At the optB88-vdW level, the V-Mo-Pd compound V₃Mo₃Pd₂ in R32, No. 155 shows an electronic DOS in a window of about ±0.2 eV centered on the Fermi energy of 1.422 states/eV per atom. At the AM05 level, the cadmium lanthanum oxide CdLa₃O in Pm3̄m, No. 221 (uniaxial [110] strain of +2%) (remark: doubtful) shows an electronic DOS in a window of about ±0.2 eV centered on the Fermi energy of 0.672 states/eV per atom. At the LAK level, ordered Al₀.₅In₀.₅Sc in P4/mmm, No. 123 shows an electronic DOS in a window of about ±0.2 eV centered on the Fermi energy of 0.775 states/eV per atom and an average vF of 3.454 10⁵ m/s. According to GGA-PBEsol, VPd in P4/nmm (on the lattice of TaPd) has an electronic DOS in a window of about ±0.2 eV centered on the Fermi energy of 1.170 states/eV per atom, a direction-averaged ωp of 4.260 eV, an ab-plane unscreened plasma frequency of 4.769 eV, an unscreened plasma frequency along c of 2.989 eV, a ⟨ρλ⟩ (orientational average) of 9.832 10⁻¹⁶ Ω m² and a ρλ perpendicular to the c-axis of 7.764 10⁻¹⁶ Ω m². According to BEEF-vdW, In2AlAs2N in Imm2 has an electronic DOS in a window of about ±0.2 eV centered on the Fermi energy of 0.100 states/eV per atom. According to N12, the Ag-Cu-Bi compound AgCu₂Bi in Pmmn, No. 59 (remark: doubtful: it relaxed to a cell whose proportions differ from the given one's by over 8%) has an electronic DOS in a window of about ±0.2 eV centered on the Fermi energy of 0.337 states/eV per atom. At the HSE level, BaSrCuAs2 in Cmc21 (+3% shear strain between [001] and [010]) (remark: doubtful: this method may have relaxed the cell to another structure than the given one) shows an electronic DOS in a window of about ±0.2 eV centered on the Fermi energy of 0.509 states/eV per atom, a strain-induced change in total energy of 1.338 meV atom⁻¹ and a tangential stress of 0.484 GPa. At the GAM level, NiAs-type IrSn (under 6 GPa) shows an electronic DOS in a window of about ±0.2 eV centered on the Fermi energy of 0.380 states/eV per atom and an average vF of 7.991 10⁵ m/s.